DFT results

r2SCAN+rVV10 run on Ac3BiTe3 in R3c finished: ΔEf = -1.8 eV/atom
r2SCAN+rVV10 run on Y2BiO5 in P-1 finished: ΔEf = -2.9 eV/atom
r2SCAN+rVV10 run on Hf3P4 in P4/nmm finished: ΔEf = -1.2 eV/atom
r2SCAN run on Li15PdTe8 in P4_2/mcm finished: ΔEf = -1.1 eV/atom
r2SCAN run on Ga2ReN3 in P3 finished: ΔEf = -0.4 eV/atom
r2SCAN run on BaFe2GeSe6 in P4/ncc finished: ΔEf = -0.8 eV/atom
r2SCAN run on Y2ScAlO6 in P2_1/c finished: ΔEf = -3.7 eV/atom
r2SCAN run on ZrRuO4 in P2/c finished: ΔEf = -2.3 eV/atom